Calculated properties

With LC-ωPBE-D3(BJ)/SMD//B3LYP-D4, we obtain for the reaction SiH(OH)$_{2}$-SiH$_{3}$ + OH⁻ (Si-Si cleavage, aqueous, Si cluster model) (3 further explicit waters, etchant at 1 mol/L, associative path) (remark: this method missed its lab check) a Gibbs energy of the reactant complex relative to the separated reactants (25 °C) of -3.7 kJ/mol, a Gibbs energy of the first transition state relative to the separated reactants (Si-O forms and H transfer, 25 °C) of 36.2 kJ/mol, a Gibbs energy of the first intermediate relative to the separated reactants (adduct, 25 °C) of 11.2 kJ/mol, a Gibbs energy of the second transition state relative to the separated reactants (Si-Si breaks, 25 °C) of 29.3 kJ/mol, a Gibbs energy of the second intermediate relative to the separated reactants (with the bond broken and a new group on the center, 25 °C) of -5.7 kJ/mol and a Gibbs energy of the third transition state relative to the separated reactants (H transfer, 25 °C) of -1.7 kJ/mol.
Calculations on gaseous FeF2(CO)2 (name: dicarbonyldifluoroiron) with ωB97M-V without VV10//ωB97X-D3(BJ) (remark: not checked against measurements) yield a mean static electronic polarizability of 7.91 Å³.
With r2SCAN+rVV10, we obtain for the reaction SiH2I2(g) → SiH2I* + I* (dissociative adsorption) at the two atoms of one dimer (bare Si and bare Si) on otherwise H-terminated Si(001)-(2×1) (2.36 nm² cell) a length of the new Si-Si bond in the product of 2.33 Å and a length of the new I-Si bond in the product of 2.48 Å.
Calculations on an O atom (bonded to 2 Ga and 1 Zn; 3.65 Å from the defect) at interstitial H (charge -1; as a hydroxyl; nearest metals Ga at 2.4 Å, Zn at 2.5 Å, Ga at 2.6 Å, Zn at 2.6 Å and Zn at 3.0 Å) in amorphous InGaZnO4 of low density (5.24 g/cm³) with r2SCAN meta-GGA (remark: not checked against measurements; a learned potential made the glass; metals trap two of the electrons, and in HSE06 such forms are almost never as stable as charge +1; includes a lasting rearrangement of the glass; without the cell's charged background, about 0.2 eV higher per unit of positive charge; with the core hole its sign may differ) yield an initial-state O 1s binding-energy shift (relative to its element's mean in the defect-free film) of -0.23 eV and an initial-state O 1s binding-energy shift (relative to the same atom without the defect) of -0.26 eV.
With B3LYP-D4/C-PCM, we obtain for the second transition state in the aqueous cleavage of the Hf-N bond of Hf(OH)3-NH2 (a cluster model of the oxidised surface of a nitride of Hf) by HF2⁻ (3 further explicit waters, etchant at 1 mol/L, a path on which the metal first binds the new group; at this point: Hf-F forms) a Hf-N distance (bond to the leaving group) of 2.357 Å, a magnitude of the imaginary frequency of 79 cm-1, a Hf-F distance (forming bond) of 3.146 Å and an angle between the forming bond and the bond to the leaving group of 85 degrees.
With RPBE, we obtain for the hcp Ru(0001) / about 10 Å of melt-quenched Ta2ON / hcp Ru(0001) junction (the lowest in energy of 3 small samples, listed from the bottom up, close-packed rows parallel) (remark: the same calculation in r2SCAN missed its lab check; a learned potential made the glass) a rigid work of separation (at the weakest rigid cut) of 2.61 J/m², a relaxed work of separation (at the weakest rigid cut) of 1.38 J/m², a rigid work of separation (between the lower Ru and the Ta2ON) of 5.51 J/m² and a rigid work of separation (between the Ta2ON and the upper Ru) of 5.02 J/m².
With PBE0-D3(BJ), we obtain for gaseous [InH2(SMe)]2 a In-H distance (centre to ligand) of 1.717 Å, a In-S distance (centre to ligand) of 2.580 Å, an intrinsic atomic orbital charge on the central In of 0.48 e, a Bader charge on the central In of 1.17 e and a distance between the two central atoms of 3.576 Å.
With transition-state theory on r2SCAN+rVV10, we obtain for the reaction Ru(dmbd)(CO)3 → Ru(CO)3* + dmbd* (Ru(dmbd)(CO)3 = tricarbonyl(2,3-dimethylbutadiene)ruthenium) at a full inhibitor layer of butylphosphonic acid (bound by BuPO3H2 → PC4H10O3* + ½ H2; 5.4 per nm²), less one molecule per cell, on bare (111) face of copper (1.48 nm² cell, gas at 10 Pa) (remark: not checked against measurements; a surface atom is drawn up, over an unknown barrier; from a constrained structure, not a true saddle; the final products' energy is unknown; the inhibitors move aside, over an unknown barrier; the reference layer relaxed to a lower form; with estimated vibrations) a log10 of the net rate per site in s⁻¹, ignoring competing reactions (150 °C) of -46.6, a log10 of the net rate per site in s⁻¹, ignoring competing reactions (250 °C) of -38.4 and a log10 of the net rate per site in s⁻¹, ignoring competing reactions (350 °C) of -32.8.
With r2SCAN+rVV10, we obtain for Ba,Nb-codoped polar orthorhombic HfO$_{2}$ (Pca2₁) with 3.12% Ba and 6.25% Nb on the cation sites (stress-free, one quasi-random Hf29Nb2BaO64 cell) (remark: not checked against measurements) a mean optical permittivity of 4.85.
With B3LYP-D4/C-PCM, we obtain for the aqueous cleavage of the Ge-H bond of Ge(OH)3-H by HF2⁻ (3 further explicit waters, etchant at 1 mol/L, associative path) (remark: this method missed its lab check; ωB97M-V's barriers for Ge and SiGe are far above those from measured etch rates) a Gibbs energy rise at 25 °C (between the two points that set ωB97M-V's barrier) of 125.3 kJ/mol.
With rev-vdW-DF2, we obtain for the Ag_Al defect in the first atomic plane of the Al-terminated (001) facet of θ-CuAl$_{2}$ (remark: this method missed its lab check on pure metals) a substitution energy (Ag taken from solid Ag, Al returned to solid Al) of 0.18 eV and a segregation energy (from the like site 4.7 Å deep, negative if this site is favored) of -0.21 eV.
With r2SCAN meta-GGA, we obtain for a Zn atom (bonded to 4 O; 3.90 Å from the defect) (the lower in coupling of 2 such) at interstitial H (charge -1; as H on metal; nearest metals Zn at 1.6 Å, Zn at 1.7 Å, Zn at 2.4 Å, Zn at 2.6 Å and Zn at 3.1 Å) in amorphous In-Zn oxide (In:Zn = 1:5) (remark: such values missed their lab check; a learned potential made the glass; usually not the lowest form at this charge; the sign means little, as η is near 1) a quadrupole coupling C_Q of ⁶⁷Zn of -17.0 MHz and a field-gradient asymmetry η of 0.97.
Calculations on Pb(C$_{2}$H$_{7}$NO)(H$_{2}$O)$_{4}$²⁺ (aq) (distorted pentagonal pyramidal, singlet, ligand bound by 1 alcohol OH and 1 amine N, protonated at coordinated alcohol O; ligand, in any protonation state: ethanolamine) with B3LYP-D4/C-PCM with no outer waters yield a O-H bond length of the most positive H of 0.971 Å, a zero-point energy of 511.4 kJ/mol and a coordination number of Pb of 6.
Calculations on a single Ru_Si defect 4.4 Å beneath the Si-terminated t-WSi$_{2}$(112) surface (Ru relaxes off the site) with rev-vdW-DF2 yield a height of Ru above the clean surface's top atoms of -3.34 Å, a displacement of Ru from the lattice site of 1.06 Å, a distance from Ru to the nearest Si of 2.40 Å, a distance from Ru to the nearest W of 2.49 Å, a Bader charge of Ru of -0.62 e and a largest displacement of a host atom of 0.67 Å.
With transition-state theory on r2SCAN+rVV10, we obtain for the reaction O-H* + AlMe2(OiPr) → O-AlMe(OiPr)* + CH4 (AlMe2(OiPr) = isopropoxodimethylaluminium) at a full inhibitor layer of aniline (bound by aniline + OH* → C6H6N* + H2O; 4.5 per nm²) on amorphous Al2O3 with 7.2 OH per nm² (1.11 nm² cell, gas at 10 Pa) (remark: not checked against measurements; one patch of a glass that a learned potential made; the slab has a lower form; with estimated vibrations) a log10 of the net rate per site in s⁻¹, ignoring competing reactions (150 °C) of -13.3, a log10 of the net rate per site in s⁻¹, ignoring competing reactions (250 °C) of -11.7 and a log10 of the net rate per site in s⁻¹, ignoring competing reactions (350 °C) of -10.6.
With DLPNO-CCSD(T)/CBS//B3LYP-D4 plus ωB97M-V/SMD solvation, we obtain for the aqueous oxidation of the Si-C bond of Si(OH)3-CH3 (a cluster model of a low-k organosilicate) by HO2⁻ (3 further explicit waters, etchant at 1 mol/L, multistep oxidation) (remark: this method missed its lab check) a Gibbs energy barrier at 25 °C (largest rise from the reactants or any minimum reached first) of 106.4 kJ/mol and a log10 of the Eyring rate per bond in s⁻¹ (25 °C, 1 mol/L of etchant) of -5.8.
Calculations on the S$_{\mathrm{Si}}$ defect in alpha-MoSi$_{2}$ with DFT (PBEsol) (remark: not checked against measurements) yield a relaxation volume of 0.5 Å³, a slope of the formation energy with tensile biaxial strain in the (001) plane of -41 meV/% and a slope of the formation energy with tensile strain under uniaxial stress along [100] of -15 meV/%.
Calculations on B on Al's site at the prismatic stacking fault on (11-20) in AlN (P63mc) (with a shift of 1/2[1-101], charge 0) with r2SCAN meta-GGA yield a Bader charge of B (on the site nearest the fault plane) of 2.15 e, a distance from B to its nearest atom (on the site nearest the fault plane) of 1.639 Å, a Bader charge of B (far from the fault) of 2.18 e, a distance from B to its nearest atom (far from the fault) of 1.661 Å and a relaxation volume (far from the fault) of -10.2 Å³.
With PBEsol ΔSCF on r2SCAN geometries, we obtain for a Ti atom (bonded to 5 N at 1.98 to 2.17 Å; in the electrode's outer plane) in a stack of amorphous SiO2 between TiN(001) electrodes with 1.7 more O per nm² (remark: atoms' shifts narrowly missed their lab check; one small model of the interface) a core-level Ti 2p3/2 binding energy (from the Fermi level, calibrated to one measured line) of 455.67 eV, a core-level Ti 2p binding-energy shift (relative to the mean line inside the electrode) of 0.13 eV, an initial-state part of the Ti 2p shift (relative to the mean line inside the electrode) of 0.16 eV and a final-state (screening) part of the Ti 2p shift (relative to the mean line inside the electrode) of -0.03 eV.
With r2SCAN+rVV10, we obtain for polar orthorhombic (Pca21) ZrO2 with Mn on 9.38% of the cation sites and compensating vacancies on 4.69% of the O sites (stress-free, one quasi-random Zr29Mn3O61 cell) (remark: not checked against measurements; a more distorted form of the stress-free polar phase is lower) a lattice constant a of 5.219 Å, a lattice constant b of 5.086 Å and a lattice constant c of 5.092 Å.
Calculations on F* on clean Co(0001) (coverage 1.19 per nm²) with r2SCAN+rVV10 yield a net Bader charge on the adsorbate of -0.72 e, a work function change on adsorption of 0.10 eV and a magnitude of the adsorbate's Hirshfeld spin moment of 0.11 μB.
Calculations on an O atom (bonded to 1 In and 3 Zn; 2.61 Å from the defect) at an O vacancy holding two H (charge 0; as two H on metals; the missing O was bonded to 1 In, 1 Ga and 2 Zn; nearest metals Ga at 1.9 Å, Zn at 2.1 Å, Zn at 2.1 Å, In at 2.4 Å and Zn at 3.3 Å) in a-InGaZnO (In:Ga:Zn = 2:1:3) with r2SCAN meta-GGA (remark: such values missed their lab check; a learned potential made the glass) yield a quadrupole coupling C_Q of ¹⁷O of 1.58 MHz and a field-gradient asymmetry η of 0.37.
With PBE0-D3(BJ)/SMD//B3LYP-D4 with 12 explicit outer waters, we obtain for the aqueous equilibrium C2H5O7P2³⁻ ⇌ C2H4O7P2⁴⁻ + H⁺ (ligand, in any protonation state: 1-hydroxyethane-1,1-diphosphonate) (remark: the method's mean absolute error on like measurements is 1.6 log units) a pKa at 25 °C of 11.3.
With r2SCAN+rVV10, we obtain for a freestanding (100)-oriented tetragonal ZrO$_{2}$ (P42/nmc) thin film with a thickness of 8 cation layers (indexed on a 3.6 × 3.6 × 5.2 Å cell, 2×1 cell, bare) (remark: not checked against measurements; the film left that phase as it relaxed, and what it became depends on the search) a mean bond length in cation layer 1 (counted from the surface, mean of both faces) of 2.114 Å, a mean bond length in cation layer 2 (counted from the surface, mean of both faces) of 2.142 Å, a mean bond length in cation layer 3 (counted from the surface, mean of both faces) of 2.123 Å and a mean bond length in cation layer 4 (counted from the surface, mean of both faces) of 2.132 Å.